Task: estimate the HISS result for InAl<sub>3</sub>Sb<sub>2</sub>As<sub>2</sub> (Amm2, #38).
Answer: average volume per atom 27.0 A^3/atom

Q: What does HSE06 give for Ni<sub>2</sub>CuGa (I4/mmm, #139)?
A: The average volume per atom is 11.5 A^3/atom.

Task: estimate the PET-OMAD-S (machine-learned potential) result for L12 YAl<sub>3</sub>.
Answer: average volume per atom 18.9 A^3/atom

Q: What does PBEsol give for In<sub>3</sub>GaN<sub>2</sub>As<sub>2</sub> (Cm, #8) (+0.5% (010) biaxial strain)?
A: The average volume per atom is 19.8 A^3/atom.

Q: What does PBEsol give for Mo<sub>5</sub>Sn (Cmmm, #65)?
A: The average volume per atom is 16.0 A^3/atom.

Q: What does mBEEF give for CsSiH<sub>2</sub> (C2, #5)?
A: The average volume per atom is 29.2 A^3/atom.

Task: estimate the SCAN+rVV10 result for Fe<sub>2</sub>Pt<sub>2</sub>Ga (C2/m, #12) (remark: doubtful: it relaxed to a cell whose proportions differ from the given one's by over 8%).
Answer: average volume per atom 13.5 A^3/atom

Task: estimate the r2SCAN result for NiGa<sub>2</sub>Se<sub>4</sub> (I-42m, #121).
Answer: average volume per atom 23.9 A^3/atom

Task: estimate the TM result for Ti<sub>4</sub>Ir (I4/m, #87).
Answer: average volume per atom 15.8 A^3/atom

Task: estimate the rMS-RPBEl result for WMoRu2 (I4/mmm).
Answer: average volume per atom 14.6 A^3/atom

Task: estimate the PET-MAD-S 1.6 (machine-learned potential) result for Al<sub>8</sub>Ga (I4/mmm, #139).
Answer: average volume per atom 16.0 A^3/atom

Task: estimate the MS0 result for Sr<sub>2</sub>AuSb (Fm-3m, #225).
Answer: average volume per atom 30.7 A^3/atom

Q: What does MACE-MPA-0 (machine-learned potential) give for V<sub>5</sub>Mo (P2/m, #10)?
A: The average volume per atom is 13.7 A^3/atom.

Q: What does r2SCAN+SOC give for Ti<sub>4</sub>VMo<sub>3</sub>C<sub>4</sub> (R3m, #160)?
A: The average volume per atom is 12.5 A^3/atom.

Q: What does PBEsol give for SiGe (P6<sub>3</sub>mc, #186)?
A: The average volume per atom is 21.2 A^3/atom.

Task: estimate the rigid-ion Morse (force field) result for Ba2SrSc4O9 (R-3m).
Answer: average volume per atom 14.5 A^3/atom

Q: What does HSE06 give for HfRh4Zn2Ga (P4/mmm)?
A: The average volume per atom is 14.2 A^3/atom.

Task: estimate the r2SCAN result for Mg<sub>2</sub>SeTe (R-3m, #166) (-1.6% (0001) biaxial strain).
Answer: average volume per atom 22.7 A^3/atom

Q: What does PBEsol give for Cs4H4TeSSe2 (Cm)?
A: The average volume per atom is 33.0 A^3/atom.

Q: What does rVV10 give for CO (Pnma, #62) (remark: doubtful: two programs disagree under rVV10)?
A: The average volume per atom is 19.0 A^3/atom.

Q: What does PBEsol give for Sr2PtAl (Amm2)?
A: The average volume per atom is 28.9 A^3/atom.

Q: What does HSE06 give for TaWCoRu<sub>5</sub> (Immm, #71)?
A: The average volume per atom is 13.7 A^3/atom.

Task: estimate the r2SCAN result for FrCs<sub>3</sub>Br<sub>4</sub> (Cmmm, #65).
Answer: average volume per atom 49.8 A^3/atom

Q: What does revTPSS give for V3PtN (Pm-3m)?
A: The average volume per atom is 11.9 A^3/atom.